CCHCHCCCHO* + O* -> CCHCHCCCO* + OH* on Mo (111)
functional: optB88-vdW//rev-vdW-DF2
remark: the same calculation in rev-vdW-DF2 missed its lab check
barrier height from the separately adsorbed reactants: 1.43 eV

elementary step Si3H8* + Cl* → SiH3SiH2SiH2* + HCl* on TiSi(210) with Si termination (b < c < a setting)
functional: r2SCAN+rVV10//rev-vdW-DF2
remark: the same calculation in rev-vdW-DF2 missed its lab check; an adsorbate has partly split; a lower path, on which other bonds change too, may exist
barrier height from the separately adsorbed reactants: 1.60 eV

reaction Ru(dmbd)* + O* → Ru(CH3C(CH)C(CH2)CH3)* + OH* on Ru(10-15), dmbd: 2,3-dimethylbutadiene
functional: r2SCAN+rVV10//rev-vdW-DF2
remark: the same calculation in rev-vdW-DF2 missed its lab check
barrier height from the separately adsorbed reactants: 1.63 eV

reaction ScCp3* + H* → ScCp2* + CpH* on Al/Sc-terminated Al3Sc(111)
functional: RPBE//rev-vdW-DF2
remark: only an estimate, as no saddle converged
barrier height from the separately adsorbed reactants: 1.73 eV

formation of NH2* and HBr* from NH3* and Br* on the (001) facet of β-Mo2N terminated by both molybdenum and nitrogen
functional: r2SCAN+rVV10//rev-vdW-DF2
remark: the same calculation in rev-vdW-DF2 missed its lab check; the program warned about an electronic state
barrier height from the separately adsorbed reactants: 2.08 eV

CH2CH(CH)O* + O* -> CH2CH(C)O* + OH* on Rh (211)
functional: RPBE//rev-vdW-DF2
barrier height from the separately adsorbed reactants: 1.52 eV

NH3* + O* → NH2* + OH* step on the (110) surface of CoAl with mixed Al/Co termination
functional: rev-vdW-DF2
remark: this method missed its lab check; a lower minimum lies just before the saddle
barrier height from the separately adsorbed reactants: 0.90 eV

SiF* + H* → HF* + Si* on Mo3Si (110), Si-terminated surface
functional: RPBE//rev-vdW-DF2
barrier height from the separately adsorbed reactants: 1.75 eV

c-[C(CHC)CHCHCHCH]* + O* → c-[C(CHC)CCHCHCH]* + OH* on Ir(111)
functional: RPBE//rev-vdW-DF2
remark: the barrier may be too low, as DFT didn't follow the whole path
barrier height from the separately adsorbed reactants: 1.55 eV

SiN(CH3)2* + H* → HN(CH3)2* + Si* on TaSi2 (10-12), Si-terminated surface
functional: rev-vdW-DF2
remark: this method missed its lab check; the saddle is only one stage's, and another may be higher; DFT didn't follow the whole path
barrier height from the separately adsorbed reactants: 1.30 eV

formation of Al(N(CH3)2)3Cl* and TiCl3* from Al(N(CH3)2)3* and TiCl4* on the Al termination of Al3Ti(110)
functional: RPBE//rev-vdW-DF2
barrier height from the separately adsorbed reactants: 1.26 eV

NbF5* + H* → NbF4* + HF* on Si-terminated NbSi2(10-12)
functional: optB88-vdW//rev-vdW-DF2
remark: the same calculation in rev-vdW-DF2 missed its lab check; the saddle is only one stage's, and another may be higher; the barrier may be too low, as DFT didn't follow the whole path; DFT didn't follow the whole path
barrier height from the separately adsorbed reactants: 1.87 eV